Calculated properties

[PBEsol] intermetallic SrCa₂Zn₃ [P4/mmm]: compression modulus = 34 GPa
[r2SCAN] spinel SnGe₂N₄: compression modulus = 221 GPa
[r2SCAN] Zr2TeSe [Amm2]: compression modulus = 106 GPa
[SevenNet-0 (machine-learned potential)] Ag₃SeF₂ [Immm] (remark: doubtful: it relaxed to a cell whose proportions differ from the given one's by over 8%): compression modulus = 51 GPa
[PBEsol] lanthanum silver silicide (La₂AgSi) [P2₁/m]: compression modulus = 54 GPa
[WC] magnesium cadmium mercury selenide (MgCd₂Hg₂Se₅) [I-4m2]: compression modulus = 51 GPa
[PET-MAD-S 1.6 (machine-learned potential)] K₂Sr₂STe₂ [Immm]: compression modulus = 24 GPa
[r2SCAN] Co7Pd4Ni3 [P3m1]: compression modulus = 202 GPa
[PBEsol] intermetallic Nb₄V₂Mo₃ [P-3m1]: compression modulus = 216 GPa
[MACE-MPA-0 (machine-learned potential)] CaIr₂SiGe [P4/nmm]: compression modulus = 142 GPa
[MEAM (force field)] intermetallic MnFeCoNi [P3m1]: compression modulus = 180 GPa
[MACE-MPA-0 (machine-learned potential)] intermetallic WPd₂Ag [P4/mmm]: compression modulus = 159 GPa
[PBEsol] Ti5Co [P63/mmc]: compression modulus = 132 GPa
[PET-OMat-S (machine-learned potential)] Nb2Ru6B [Fm-3m]: compression modulus = 266 GPa
[PET-OMat-S (machine-learned potential)] intermetallic Ta₆W₅Co [Immm]: compression modulus = 231 GPa
[PET-OMat-S+D3(BJ) (machine-learned potential)] yttrium bismuth vanadium oxide (YBiV₂O₈) [I-4m2]: compression modulus = 127 GPa
[MACE-MPA-0 (machine-learned potential)] Ag₃AsO₄ (silver arsenate) [R3c]: compression modulus = 56 GPa
[MACE-MPA-0 (machine-learned potential)] Zn₃CdSSe₂Te [Ima2]: compression modulus = 48 GPa
[PET-MAD-S 1.6 (machine-learned potential)] intermetallic Pd₈SnPb₃ [Pm]: compression modulus = 107 GPa
[PET-OMat-S (machine-learned potential)] CuAg₃Cd₂Ge₂S₄Se₄ [C2]: compression modulus = 52 GPa
[SevenNet-0 (machine-learned potential)] Sr2Ni2SnSi3 [Cm]: compression modulus = 71 GPa
[PET-MAD-S 1.6 (machine-learned potential)] intermetallic Ta₄W₃Ir [Pmmm]: compression modulus = 197 GPa
[SevenNet-0 (machine-learned potential)] bismuth gallium oxide (BiGaO₃) [P2₁/c]: compression modulus = 48 GPa
[r2SCAN+D3(BJ)] Hg₂SeS [P2₁/m]: compression modulus = 23 GPa
[HSE06] AuPO₄ (gold(III) phosphate) [I-4]: compression modulus = 63 GPa
[r2SCAN+D3(BJ)] Bi2IBr5 [P1]: compression modulus = 11 GPa
[PBEsol] ScZr7 [Immm]: compression modulus = 89 GPa
[PBEsol] intermetallic Pd₂AgSn₂ [P-3m1]: compression modulus = 113 GPa
[PBEsol] Ca₄Pt₄SiGe₃ [R3]: compression modulus = 82 GPa
[MACE-MPA-0 (machine-learned potential)] ScAl₅As₅Se [P1]: compression modulus = 79 GPa
[MACE-MPA-0+D3(BJ) (machine-learned potential)] Mg₃Sc₂SiO₈ [Cm]: compression modulus = 159 GPa
[HSE06] lithium ruthenium oxide (LiRuO₃) [C2/m]: compression modulus = 111 GPa